Computed values

r²SCAN predicts that the (110) Ti<sub>4</sub>Ir<sub>2</sub>O surface (Fd-3m) (terminated by Ti<sub>2</sub>Ir over TiO and, on the other side, terminated by Ti<sub>3</sub>Ir<sub>2</sub>O over Ti<sub>2</sub>Ir) has an average surface energy of 2.29 J/m2 and an average isotropic surface stress (positive = tensile) of 2.2 N/m.
r²SCAN predicts that the (110) Ca<sub>3</sub>GaO surface (Pm-3m) (terminated by 0.5 Ca (out of 2 Ca) over CaGaO and, on the other side, terminated by 1.5 Ca (out of 2 Ca) over CaGaO) has an average surface energy of 1.05 J/m2 and an average isotropic surface stress (positive = tensile) of 0.2 N/m.
r²SCAN predicts that the (10-11) Ba<sub>3</sub>Rh<sub>2</sub>RuO<sub>9</sub> surface (R3m) (terminated by BaO over Ba, O, 2 O and Rh and, on the other side, terminated by Ba over O, 2 O and Ru) has an average surface energy of 0.85 J/m2 and an average isotropic surface stress (positive = tensile) of 0.5 N/m.
r²SCAN predicts that the (0001) Sc<sub>3</sub>IrGa<sub>5</sub> surface (P-62m) (terminated by Sc<sub>3</sub>Ir over 5 Ga and, on the other side, terminated by 5 Ga over Sc<sub>3</sub>Ir) has an average surface energy of 2.04 J/m2 and an average isotropic surface stress (positive = tensile) of 1.0 N/m.
r²SCAN predicts that a (1 0 0) slab of AuCu4Tb (No. 216) (Tb-terminated, with 2 Cu beneath and, on the other side, terminated by 2 Cu, with Au beneath) has an average surface energy of 1.63 J/m2 and an average isotropic surface stress (positive = tensile) of 1.7 N/m.
r²SCAN+rVV10 predicts that the (100) ordered GeTe<sub>0.5</sub>Se<sub>0.5</sub> surface (Pm) (terminated by half a layer of Te over Ge) has an average surface energy of 0.53 J/m2 and an average isotropic surface stress (positive = tensile) of 0.9 N/m.
r²SCAN predicts that the (001) surface of K3HSe2O8 (C2/c) (ending in half a plane of K over K and 2 O) has an average surface energy of 0.28 J/m2, an occupied surface-state energy relative to the VBM of 0.48 eV and an average isotropic surface stress (positive = tensile) of 0.1 N/m.
r²SCAN predicts that the (001) SrLa<sub>2</sub>RhO<sub>6</sub> surface (P2<sub>1</sub>/c) (terminated by O over O and SrRh and, on the other side, terminated by O over 2 La) has an average surface energy of 1.05 J/m2 and an average isotropic surface stress (positive = tensile) of 0.3 N/m.
r²SCAN gives the (11-23) Sr<sub>3</sub>BiO<sub>6</sub> surface (R-3) (terminated by O over Bi and, on the other side, terminated by 2 O over SrO) an average surface energy of 0.55 J/m2 and an average isotropic surface stress (positive = tensile) of 0.3 N/m.
r²SCAN gives the (10-11) surface of Hf2PtAl3 (R-3m) (ending in PtAl2 over Hf and, on the other side, ending in Hf over Al) an average surface energy of 1.90 J/m2 and an average isotropic surface stress (positive = tensile) of 1.6 N/m.
r²SCAN gives the (110) BiCu<sub>2</sub>O<sub>4</sub> surface (I4<sub>1</sub>/a) (terminated by O over Bi and, on the other side, terminated by O over 2 Cu) an average surface energy of 0.96 J/m2 and an average isotropic surface stress (positive = tensile) of 0.6 N/m.
r²SCAN gives the (101) ordered Ge<sub>0.5</sub>Si<sub>0.5</sub>S<sub>2</sub> surface (I-4) (terminated by half a layer of S over S and Ge and, on the other side, terminated by half a layer of S over S and Si) an average surface energy of 0.66 J/m2, an occupied surface-state energy relative to the VBM of 1.56 eV, a lowest empty surface level below the bottom of the conduction band of 0.33 eV and an average isotropic surface stress (positive = tensile) of -0.2 N/m.
r²SCAN predicts that the (010) LuNiSn<sub>4</sub> surface (Cmmm) (terminated by Lu over Sn and, on the other side, terminated by 2 Sn over Ni) has an average surface energy of 0.77 J/m2 and an average isotropic surface stress (positive = tensile) of 0.7 N/m.
r²SCAN gives the (102) ordered Sr<sub>0.5</sub>Ca<sub>0.5</sub>Ge surface (Pmc2<sub>1</sub>) (terminated by Ge over Sr and, on the other side, terminated by Ge over Ca) an average surface energy of 0.61 J/m2 and an average isotropic surface stress (positive = tensile) of 0.8 N/m.
r²SCAN gives the (0001) TiCrC surface (P-62m) (terminated by Ti<sub>3</sub>C over Cr<sub>3</sub>C<sub>2</sub> and, on the other side, terminated by Cr<sub>3</sub>C<sub>2</sub> over Ti<sub>3</sub>C) an average surface energy of 2.64 J/m2 and an average isotropic surface stress (positive = tensile) of 5.1 N/m.
r²SCAN gives the (101) surface of D022-TiGa3 (I4/mmm) (ending in Ga over Ga and Ti and, on the other side, ending in Ga over Ti) an average surface energy of 1.56 J/m2 and an average isotropic surface stress (positive = tensile) of 1.3 N/m.
r²SCAN predicts that the (110) Sm<sub>5</sub>Tl<sub>3</sub> surface (I4/mcm) (terminated by 2 Sm over Tl and, on the other side, terminated by Sm<sub>2</sub>Tl<sub>2</sub> over 2 Sm) has an average surface energy of 1.11 J/m2 and an average isotropic surface stress (positive = tensile) of 0.6 N/m.
r²SCAN gives the (10-11) CaZnGe surface (P-6m2) (terminated by Ca over half a layer of Zn and 2 Ge and, on the other side, terminated by Ca over half a layer of Zn and ZnGe) an average surface energy of 1.26 J/m2 and an average isotropic surface stress (positive = tensile) of -0.2 N/m.
r²SCAN gives the (10-10) NiNb<sub>3</sub>S<sub>6</sub> surface (P6<sub>3</sub>22) (terminated by Nb<sub>2</sub>S<sub>4</sub> over NiNb<sub>2</sub>S<sub>4</sub> and, on the other side, terminated by NiNb<sub>2</sub>S<sub>4</sub> over NiNb<sub>2</sub>S<sub>4</sub>) an average surface energy of 1.41 J/m2 and an average isotropic surface stress (positive = tensile) of 0.1 N/m.
r²SCAN predicts that the (100) Ca<sub>4</sub>Ti<sub>4</sub>O<sub>11</sub> surface (P1) (terminated by O over O and Ca<sub>2</sub>Ti<sub>2</sub> and, on the other side, terminated by 2 O over O) has an average surface energy of 1.11 J/m2 and an average isotropic surface stress (positive = tensile) of 0.8 N/m.
r²SCAN+rVV10 gives the (11-1) AgAlTeSe surface (Cc) (terminated by Se over Al and, on the other side, terminated by Ag over Se) an average surface energy of 0.50 J/m2 and an average isotropic surface stress (positive = tensile) of -0.2 N/m.
r²SCAN gives a (0 1 0) slab of Pt2SiTb (No. 62) (TbSi-terminated, with Pt beneath and, on the other side, Pt-terminated, with Pt beneath) an average surface energy of 1.84 J/m2 and an average isotropic surface stress (positive = tensile) of 0.2 N/m.
r²SCAN predicts that the (001) Mn<sub>13</sub>Si<sub>3</sub> surface (P4mm) (terminated by Mn over 2 Si, Mn, 4 Mn and Mn<sub>2</sub>Si and, on the other side, terminated by 4 Mn over Mn) has an average surface energy of 1.87 J/m2 and an average isotropic surface stress (positive = tensile) of 0.7 N/m.
r²SCAN+rVV10 gives the (0001) Ba<sub>4</sub>NiRhZn<sub>2</sub> surface (P-6m2) (terminated by Ba over NiZn and, on the other side, terminated by Ba over RhZn) an average surface energy of 0.28 J/m2, an energy per unit area to cleave the crystal of 35.2 meV Å⁻² and an average isotropic surface stress (positive = tensile) of -0.1 N/m.